Simulation summary

HSE06 hybrid DFT predicts that orthorhombic TiCu2BaS4 [No. 23] (P = 3 GPa) has a longest S–neighbour distance in the first coordination sphere of 2.252 Å and a (V − V_0)/V_0 of -7.576 %.
HSE06 hybrid DFT predicts that rhombohedral Bi2Cu3K2Rb [No. 166] has an elastic constant C33 of 32.50 GPa, an elastic constant C44 of 13.23 GPa, a Poisson's ratio (Voigt–Reuss–Hill average) of 0.273, an isotropic aggregate V_P of 2.457 km/s, a v_t (polycrystal) of 1.374 km/s and a Θ_D (elastic) of 144.7 K.
PET-MAD-S 1.6 (machine-learned potential) predicts that A15 V3Ge [No. 223] (+1.5% uniaxial deformation along [110]) has a strain-induced change in total energy of 1.570 meV per atom and a uniaxial normal stress (compression negative) of 2.551 GPa.
r2SCAN meta-GGA gives orthorhombic Ti2Sb [No. 62] a crystallographic density D_x of 6.399 g cm⁻³, a mean nearest-neighbor separation of 2.759 Å, an a-axis length of 6.981 Å, a b-axis length of 3.710 Å, a unit-cell edge length c of 8.716 Å and a mean bond length between the Sb site and its 9 nearest neighbours of 2.815 Å.
WC gives TaWCo4Al2 [P4/mmm] (remark: doubtful: it includes the strain energy of another functional's geometry) a ΔE_f of -0.34 eV per atom.
GAM predicts that tetragonal ordered TiTa0.5Nb0.5RuAl5 [No. 139] has a volume of 15.2 A^3/atom.
GFN1-xTB (tight binding) predicts that orthorhombic ordered Ge1.5Si1.5C [No. 25] has a volume of 17.1 A^3/atom.
rVV10 gives cubic CmPt2 [No. 227] (-1% uniaxial deformation along [111]) a DOS near E_F (about ±0.2 eV) of 0.482 states/eV per atom, a degree of spin polarisation around E_F of -1.57 % and a maximum spin magnetic moment on a single atom of 6.701 Bohr magnetons.